First-principles data

r2SCAN run on O atom in an interstitial site of the asymmetric 86° (8 -9 1 5)/(4 -3 -1 -15) GB in hcp Ru, MLIP stability rank 105/143 (rank 1 most stable), solute coverage 0.97 atoms/nm² (remark: not checked against measurements) finished: segregation energy from its most stable site in bulk Ru (negative if bound) = -0.96 eV